Simulation summary

crystal & space group & method & remark & highest-frequency Γ mode without LO–TO splitting [cm^-1] \\
\hline
CsMg2Cd2As3 & P4mm & PBEsol & without LO-TO splitting & 294 \\